Compound  Space group  Case  Theory  Remark  Energy difference ΔE with respect to the Cm arrangement having 44% dissimilar-atom pairs [meV/atom]
Ga2AlN3  Cm  Cm-type order, 50% pairs of dissimilar atoms  r2SCAN+rVV10  doubtful: it includes the strain energy of another functional's geometry  -2.284